Computed values

formula & symmetry & system & method & remark & result \\
\hline
(001)-oriented ReTe$_2$ surface & Pa-3 & film 6.5 angstroms in thickness & DFT-r2SCAN & - & specific surface energy 0.3 J/m2 \\
HgZn$_5$Te$_6$ & R3 & $\mathrm{Sb_{Te}}$ (site 2 of 4), 1-in-12 replacement & DFT-PBEsol & - & ΔE$_{sub}$ 1.4 eV \\
Ga$_2$AlSb$_3$ & P6$_3$mc & neutral $\mathrm{Vac_{Sb}}$ (next to 3 Al and 1 Ga), relative to the pure elements, supercell of 36 atoms & DFT-PBEsol & doubtful: this method may have relaxed the cell to another structure than the given one & defect formation enthalpy ΔH$_f$ 3.1 eV \\
Sr & Im-3m & (111) surface, 13.5 Å film & DFT-PBEsol & - & average DOS within approximately ±0.2 eV of the Fermi level 1.422 states/eV per atom \\
(101)-oriented Cu$_2$ZnI$_4$ surface & I-42m & film 15.9 angstroms in thickness & DFT-HSE06 & - & E$_{vac}$ − E$_{VBM}$ 6.2 eV \\
In$_8$BiAs$_9$ & Cm & dopant pair: middle & r²SCAN+D3(BJ) & doubtful: it includes the strain energy of another functional's geometry & pair interaction energy (negative = attractive) -0.079 eV \\
MnCoO4 & Imma & (110) surface, 4.0 Å film & DFT-r2SCAN & doubtful & specific surface energy 1.1 J/m2 \\
CsCu4S3 & P4/mmm & neutral O interstitial, 32-atom cell & DFT-r2SCAN & - & maximum host-atom displacement 0.245 Å \\
MnPtCuAl & - & (110) film, about 11 Å thick, with In for the outermost Al & vdW-DF-cx & - & theoretical electronic band gap 0.0 eV \\
(100)-oriented TiAl$_5$ surface & C2/m & film 11.7 angstroms in thickness & DFT-HSE06 & doubtful: it includes the strain energy of another functional's geometry & specific surface energy 1.1 J/m2 \\
CuBi & - & Sb substituting for Bi (11-fold site) in a sheet, 1 in 16 & r²SCAN+SOC & doubtful & average DOS within approximately ±0.4 eV of the Fermi level 0.280 states/eV per atom \\
HfZr2PtTe8 & P3m1 & Sb substituting for Te (site 3 of 8), 1 in 32 & r²SCAN+D3(BJ) & - & cell parameter a 3.985 Å; lattice parameter c 25.54 Å; mean dopant-site bond length (CN = 3) 2.894 Å; volume change per atom -0.227 % \\